Computed values

## trigonal BiMg2CaAs (space group P3m1), temperature: 600 K
r2SCAN+rVV10 results
κ_lat: 1.7 W/m·K
lattice thermal conductivity κl in the absence of isotopic disorder: 1.7 W/m·K
κ_lat (grain size 100 nm): 1.3 W/m·K
lattice thermal diffusivity αL: 1.1 mm²/s
ρc_v: 1.55 MJ/(m³ K)
heat-capacity-weighted anharmonic linewidth-to-frequency ratio in percent: 3.8